| Formula | Theory | Remark | E$_{a}$ for hopping along the fast-diffusion direction [eV] |
|---|---|---|---|
| isolated Co_ad on Al(111) (biaxial tension, ε = 1.5%) | DFT (PBEsol) | not checked against measurements; the adatom is metastable, as it's lower once it enters or rearranges the surface; functionals disagree on its spin | 0.484 |